We ran DFT (LDA) on MgTl2SiTe4(100) surface (space group I-42m) (thickness t = 12.5 Å) (remark: doubtful: it includes the strain energy of another functional's geometry) and found that its surface energy is 0.26 J/m².
When PdAgF4(100) surface (space group C2/m) (thickness t = 3.6 Å) is calculated with DFT (PBEsol), the density of states within about 0.2 eV of the Fermi level is 0.298 states/eV per atom.
We ran HISS on La6ZnBi2(10-10) surface (space group P-62m) (thickness t = 7.5 Å) and found that its work function is 2.57 eV.
We ran hybrid DFT (HSE06) on PtPdZn4(100) surface (space group C2/m) (thickness t = 12.2 Å) (remark: doubtful) and found that its work function is 3.80 eV.
We ran r2SCAN+SOC on Hf4PtSe6Te4 (space group P3m1) and found that its density of states within about 0.4 eV of the Fermi level is 0.177 states/eV per atom.
When a neutral carbon interstitial in Ti3Pt2PdZnIn2 (space group Amm2) (supercell of 27 atoms) is calculated with DFT (r2SCAN), the largest shift of a host atom is 0.274 Å.
When GaAl2AsSb2(100) surface (space group I-4m2) (thickness t = 10.6 Å) is calculated with hybrid DFT (HSE06), the ionization potential is 5.14 eV.
We ran HISS on a neutral Ga-on-In antisite (site 5 of 5) in In5Ga2As7 (space group P1) (28-atom cell) and found that its calculated widest gap near the Fermi level is 0.799 eV and its calculated gap between filled and empty levels is 0.799 eV.
When IrRh2In3(010) surface (space group Cmmm) (thickness t = 19.7 Å) is calculated with GAM (remark: doubtful: it includes the strain energy of another functional's geometry), the surface energy is 1.33 J/m².
When BPSe4 (space group I-4) is calculated with DFT (r2SCAN), the volume is 23.2 Å³ per atom.
We ran HSE12s on AuPb3(101) surface (space group I-42m) (thickness t = 8.0 Å) and found that its calculated band gap is 0.00 eV. When bulk AuPb3 (tetragonal, I-42m) is measured, the band gap is 0 eV (a metal, no gap).
We ran rVV10 on a sheet of TiCl2 (space group R3m) (4 layers) and found that its mean electron effective mass is 1.43 electron masses.
When KLi2SbSe4 (space group I-42m) is calculated with DFT (PBEsol), the bulk modulus is 23 GPa.
We ran rVV10 on a sheet of Hf3Se2 (space group I4/mmm) (2 layers) (remark: doubtful) and found that its work function is 4.11 eV.
When TiIrSi (space group P31m) is calculated with hybrid DFT (HSE06), the density of states within about 0.4 eV of the Fermi level is 0.348 states/eV per atom.
When CdSnAsSb(010) surface (space group Cc) (thickness t = 4.5 Å) is calculated with DFT (r2SCAN), the calculated smallest direct gap is 1.144 eV.
When MnFe3Ni(110) surface (space group I4mm) (thickness t = 7.9 Å) is calculated with MEAM (force field), the surface energy is 2.02 J/m².
We ran WC on 4H hexagonal elemental silver and found that its density of states within about 0.4 eV of the Fermi level is 0.284 states/eV per atom.
When Nb3WPt2Al6 (space group R3m) is calculated with vdW-DF3-opt2, the calculated band gap is 0.00 eV.
We ran PET-OMat-S (machine-learned potential) on a rhenium dopant on a niobium site in potassium niobium oxide (space group Amm2) (on 1 of 6 sublattice sites) and found that its substitution energy is 4.21 eV.
We ran DFT (r2SCAN) on a neutral missing indium atom (8-fold site) in Mg2RhIn3 (space group Pmma) (supercell of 24 atoms) and found that its density of states within about 0.4 eV of the Fermi level is 0.398 states/eV per atom.
When Ag3PtAu4Al8 (space group P1) is calculated with PET-OMat-S (machine-learned potential), the bulk modulus is 96 GPa.
When AuCu2Sn3 (space group R-3) is calculated with DFT (PBEsol), the volume is 19.7 Å³ per atom.
When an ultrathin sheet of Zr2Sn3Se10 (space group C2/m) (1L) is calculated with rVV10, the ionization potential is 6.02 eV.
When Ag5Cu4 (space group I4/mmm) is calculated with DFT (r2SCAN), the formation energy is 0.05 eV per atom.
We ran DFT (PBEsol) on CsMo3S3 (space group P6_3/m) and found that its volume is 23.3 Å³ per atom.
When a neutral missing zirconium atom (site 3 of 4) in Zr3CN2 (space group P-6m2) (36-atom simulation cell, with respect to the elemental phases) is calculated with hybrid DFT (HSE06) (remark: doubtful: it includes the strain energy of another functional's geometry), the formation energy is 8.64 eV.
When PdNi4(100) surface (space group I4/mmm) (thickness t = 8.9 Å) is calculated with DFT (r2SCAN), the density of states within about 0.2 eV of the Fermi level is 0.928 states/eV per atom, the spin polarisation near the Fermi level is -66.81 % and the largest spin moment on one atom is 1.034 μB.
When a bromine dopant on a tellurium site in La3Te2S (space group P-3m1) (on 1 of 8 sublattice sites) is calculated with DFT (PBEsol), the substitution energy is 0.17 eV.
We ran DFT (r2SCAN) on the (100) surface of CsNaSb (space group I4/mmm) (5.5 Å film) and found that its density of states within about 0.2 eV of the Fermi level is 0.472 states/eV per atom.
When the (100) surface of MgCd2Hg2Te5 (space group Imm2) (9.2 Å film) is calculated with DFT (r2SCAN), the electron affinity is 4.00 eV.
We ran HSEsol+SOC on the (100) surface of YTaGe (space group P4/nmm) (4.0 Å film) and found that its calculated band gap is 0.00 eV.